Simulation summary

* excess argon atom in a-Ta4N5, in one cell, at the highest saddle of the easiest endless path, with nearby atoms Ta 2.48, Ta 2.49, N 2.59, Ta 2.62, N 2.65, N 2.71 Å away, without zero-point energy: DFT (r2SCAN) (remark: not checked against measurements; for H in metallic glasses such barriers are mostly above the measured ones; a learned potential made the glass) activation energy of permeation (per atom, from Ar gas) 7.41 eV, activation energy of diffusion 4.04 eV
* monoclinic gallium(III) oxide, vanadium at the Ga position, charge 0, spin 1, on the Ga site with 6 O at a mean 2.00 Å, about Cs symmetry, nucleus: O with 2 Ga at 1.84 Å and 1 V at 1.95 Å, 1.95 Å from the atom with the most spin: hybrid DFT (HSE06) principal ¹⁷O hyperfine value (smallest in size) 1.60 MHz, principal ¹⁷O hyperfine value (middle in size) 3.54 MHz, principal ¹⁷O hyperfine value (largest in size) 6.90 MHz, core-polarization part of the isotropic ¹⁷O hyperfine coupling -0.91 MHz